PBE predicts that the (0 1 0) Al3As2Ga2Sb3 surface [Cm] (6.4 Å film) has a surface energy of 0.57 J m-2. LDA gives the (11-20) As2GaIn2Sb surface [P3m1] (4.4 Å film) (remark: doubtful: it includes the strain energy of another functional's geometry) a surface energy of 0.52 J m-2. r2SCAN gives the (1 0 0) face of Ni2B (dinickel boride) [I4/mcm] (4.9 Å film) a surface energy of 2.86 J m-2. PET-OMat-S (machine-learned potential) gives the (0 0 1) face of MgTe (magnesium telluride) [Fm-3m] (14.9 Å film) a surface energy of 0.24 J m-2. PET-OMat-S (machine-learned potential) gives the (111) surface of Au [Fm-3m] (14.1 Å film) a surface energy of 0.62 J m-2. As measured, Au (Fm-3m) has a mean surface energy of 1.35 J/m² (solid-vapor). r2SCAN predicts that the (1 0 1) CuLiS surface [P42/mmc] (12.7 Å film) has a surface energy of 0.31 J m-2. PBEsol+D3(BJ) gives the (1 1 0) thortveitite-type cadmium pyroarsenate surface (16.4 Å film) (remark: doubtful: it includes the strain energy of another functional's geometry) a surface energy of 0.83 J m-2. PBEsol gives the (110) surface of SnGeSSe [Pmc21] (5.8 Å film) a surface energy of 0.22 J m-2. PW91 predicts that the (0 1 0) HfPdSi surface [Pnma] (7.7 Å film) (remark: doubtful: it includes the strain energy of another functional's geometry) has a surface energy of 2.23 J m-2. MS2 predicts that the (001) surface of TeSe [P4/mmm] (9.4 Å film) (remark: doubtful: it includes the strain energy of another functional's geometry) has a surface energy of 0.15 J m-2. PBEsol predicts that the (0001) surface of SnO2 [P3121] (10.4 Å film) has a surface energy of 0.61 J m-2. PET-OMAD-S (machine-learned potential) gives the (10-10) surface of MoN [P63/mmc] (9.9 Å film) a surface energy of 1.81 J m-2.